Simulation summary

According to r2SCAN on HSE06 geometries, the Hf-vacancy pair (Hf$_{In}$–V$_{In}$) in InGaZnO$_4$ (space group P2/m, #10) (Ga and Zn ordered in rows, charge -1, spin 1/2, on the In site with 6 O at a mean 2.19 Å and the In site with 6 O at a mean 2.19 Å, about C1 symmetry, nucleus: In with 6 O at 2.14 to 2.22 Å, 5.07 Å from the atom with the most spin) (remark: the isotropic part lacks core polarization) has an A$_{iso}$(¹¹⁵In) of -6.13 MHz and a ¹¹⁵In dipolar hyperfine coupling T (A∥ = A$_{iso}$ + 2T) of 0.26 MHz.